{"formula": "ScKTe₂", "sg": "P6₃/mmc", "xc": "HSEsol", "elastic Debye temperature [K]": 224.8}
{"formula": "GaSbAs₂", "sg": "R3̄m", "xc": "PBEsol", "elastic Debye temperature [K]": 298.4}
{"formula": "LiRbS", "sg": "P4/nmm", "xc": "PBEsol", "elastic Debye temperature [K]": 274.6}
{"formula": "MgHg3S3Te", "sg": "Pmn21", "xc": "PBEsol", "elastic Debye temperature [K]": 167.5}
{"formula": "InBi₂Te₃SeCl", "sg": "Cm", "xc": "PBEsol", "elastic Debye temperature [K]": 137.8}
{"formula": "CaSc3", "sg": "P-6m2", "xc": "PBEsol", "elastic Debye temperature [K]": 306.0}
{"formula": "TaB₂", "sg": "R3̄m", "xc": "PBEsol", "elastic Debye temperature [K]": 617.7, "experiment": "TaB2 (P6/mmm): Debye temperature 545 K"}
{"formula": "Ca₃AsIBr₂", "sg": "P4/mmm", "xc": "PBEsol", "elastic Debye temperature [K]": 260.4}
{"formula": "LaCaS₂", "sg": "P4/mmm", "xc": "PBEsol", "elastic Debye temperature [K]": 370.5}
{"formula": "Fe₅Mn₃", "sg": "R32", "xc": "MEAM (force field)", "elastic Debye temperature [K]": 436.1}
{"formula": "AgYSrSe₃", "sg": "C2/m", "xc": "PBEsol", "elastic Debye temperature [K]": 245.9}
{"formula": "MgNaBN₂", "sg": "I4̄m2", "xc": "PBEsol", "elastic Debye temperature [K]": 398.1}